DFT results

N1 Sb1 Te1 (space group P21/c, No. 14), (001) biaxial strain, ε = +3%; rVV10; longest Te–X distance (X = first-shell neighbor) 2.945 Å; strain along the (001) plane normal -1.746 %
V2MoTe6 (space group C2/m), -2.25% uniaxial strain along [010]; r²SCAN+D3(BJ); longest Te–X distance (X = first-shell neighbor) 2.839 Å; average transverse strain 0.570 %
Be1 Cd1 Se1 Te1 (space group Pmm2, No. 25), uniaxial [001] strain of +1%; r²SCAN; longest Te–X distance (X = first-shell neighbor) 2.468 Å; average transverse strain -0.374 %
Ag2 Cd1 Ge1 Se2 Te2 (space group C2, No. 5), uniaxial [010] strain of -1%; r²SCAN; longest Te–X distance (X = first-shell neighbor) 2.853 Å; average transverse strain 0.416 %
CdZnHg2STe3 (space group Amm2); r²SCAN; longest Te–X distance (X = first-shell neighbor) 2.851 Å
BiSbTe3 (space group P2/m), at 1.5 GPa; r²SCAN+D3(BJ); longest Te–X distance (X = first-shell neighbor) 3.201 Å; volume change -4.270 %
orthorhombic GeTe; r²SCAN+rVV10 (remark: doubtful: a label or description may not fit the structure that was computed); longest Te–X distance (X = first-shell neighbor) 3.196 Å
Ba4 Se1 Te3 (space group Pmmm, No. 47), (001) biaxial strain, ε = -2.4%; r²SCAN; longest Te–X distance (X = first-shell neighbor) 3.565 Å; strain along the (001) plane normal 1.794 %